Calculated properties

Within HSE06 on r2SCAN geometries, a Ga atom (bonded to 4 O; 2.99 Å from the defect) at an O vacancy holding one H (charge -1; as H on metal; the missing O was bonded to 2 In and 1 Zn; nearest metals In at 1.8 Å, In at 1.8 Å, Zn at 2.0 Å, Ga at 3.0 Å and Ga at 3.4 Å) in amorphous InGaZnO4 cooled from the melt at 3 K/ps (remark: such values missed their lab check; a learned potential made the glass; metals trap two of the electrons, and in HSE06 such forms are almost never as stable as charge +1; the sign means little, as η is near 1) is found to have a NQCC C_Q for Ga-71 of 17.6 MHz.